Simulation summary

orthorhombic Zr-Mn-Sn compound ZrMnSn2 in Pmm2, orthorhombic, in the ferromagnetic phase by DFT-PBE (remark: doubtful: it includes the strain energy of another functional's geometry) => ΔHf -0.06 eV/atom
ZrNiAl in P-62m by DFT-PBEsol (remark: doubtful: it includes the strain energy of another functional's geometry) => ΔHf -0.65 eV/atom
orthorhombic CoOSSr in Pmmm, orthorhombic by DFT-PBE => ΔHf -1.19 eV/atom
ScNbO4 in P-4m2 by DFT-PBE => ΔHf -2.96 eV/atom
trigonal C7GeSi7Sn in P3m1, trigonal by DFT-PBE (remark: doubtful: it includes the strain energy of another functional's geometry) => ΔHf 0.12 eV/atom
rhombohedral PbSnBr6 (lead tin bromide) in R3, rhombohedral by PBE+D3 => ΔHf -0.96 eV/atom
orthorhombic MoO9S2 in Cmmm, orthorhombic by PW91 => ΔHf -0.70 eV/atom
trigonal PdCr2RuP4 (palladium chromium ruthenium phosphide) in P-3m1, trigonal by DFT-PBE => ΔHf -0.40 eV/atom
tetragonal barium yttrium tantalate (Ba2YTaO6) in P4/mmm, tetragonal by DFT-PBEsol => ΔHf -3.22 eV/atom
MoTaSe4 (molybdenum tantalum selenide), ultrathin sheet by PET-MAD-S 1.6 (machine-learned potential) => ΔHf -0.83 eV/atom
tetragonal Sr2TiSnO6 (strontium titanium tin oxide) in I4/m, tetragonal by DFT-PBE => ΔHf -2.61 eV/atom
SrCaHf2O6 in Pmm2 by WC (remark: doubtful: it includes the strain energy of another functional's geometry) => ΔHf -3.48 eV/atom